With r2SCAN+rVV10, we obtain for trigonal As2Au3CsK (#164) a heat of formation of -0.41 eV per atom.